DFT results

| compound | space group | system | method | remark | result | lab value |
|---|---|---|---|---|---|---|
| Sm2MoMn3Ge4 | C222 | - | DFT (r2SCAN) | 4f moments left out | largest site-resolved magnetic moment 3.68 μB; saturation magnetic polarisation Js 0.13 T; magnitude of the spin polarization at the Fermi level 14 %; magnetic energy difference ΔE = E_other − EFM (lowest-energy other order) -46 meV per magnetic atom | - |
| PrH3 | C2/m | (710) surface plane | DFT-PBEsol | - | specific surface energy 0.8 J m⁻² | - |
| Bi2FeTe5 | C2/m | - | r2SCAN+rVV10 | - | formation enthalpy -0.2 eV atom⁻¹ | - |
| FeSc2RuTe6 | Pc | - | r2SCAN+rVV10 | - | formation enthalpy -0.6 eV atom⁻¹ | - |
| Sn7Ge3 | Imm2 | - | DFT (r2SCAN) | - | formation enthalpy 0.0 eV atom⁻¹ | - |
| Gd2IrO5 | Pnma | - | DFT (r2SCAN) | - | formation enthalpy -2.5 eV atom⁻¹ | - |
| Y2HfSi | Pnma | - | DFT (r2SCAN) | - | formation enthalpy -0.3 eV atom⁻¹ | - |
| ZnSiP2 | P-4m2 | no spin | r2SCAN+rVV10 | - | computed Eg 1.0 eV | ZnSiP2 (chalcopyrite, I-42d): band gap = 2.13 eV (300 K, pseudodirect, undoped) |
| PdPt9 | P4/m | - | DFT (r2SCAN) | - | formation enthalpy 0.0 eV atom⁻¹ | - |
| CoNi2Cu2 | R-3m | double counting: fixed, bands: pbesol, kelvin: 300 | PBEsol+DMFT at 300 K with a fixed double counting, paramagnetic | - | DMFT-calculated electronic gap of the paramagnet 0.0 eV; m*/m_DFT from DMFT 2.32; DMFT Sommerfeld coefficient per mole of formula units 48.1 mJ/(mol K²); DMFT long-time local moment along one axis in the paramagnetic state, maximum over sites 0.77 μB; largest unscreened (instantaneous) local moment along one axis within DMFT 1.63 μB | - |
| Be4AlO4N | Imm2 | - | DFT (r2SCAN) | - | bulk elastic modulus 207 GPa | - |
| ScGeO2(BO3) | P2_1/c | - | r2SCAN+rVV10 | - | net magnetic moment μ 0.0 Bohr magnetons per atom | - |
| Zr2PON | Pnnm | - | r2SCAN+rVV10 | - | formation enthalpy -2.3 eV atom⁻¹ | - |
| Al2SbAs | P-4m2 | - | r2SCAN+rVV10 | - | bulk elastic modulus 66 GPa | - |
| Ni5SiB2 | I4/mcm | (110) surface, no spin | DFT (r2SCAN) | - | specific surface energy 2.1 J m⁻² | - |
| ZrZnBi2 | P4/nmm | - | r2SCAN+rVV10 | - | ρ_calc 9.58 g/cm^3; energy above the lowest-energy combination of other phases 210 meV per atom; cohesive energy 3.29 eV atom⁻¹; total DOS at the Fermi energy 0.60 per eV per atom | - |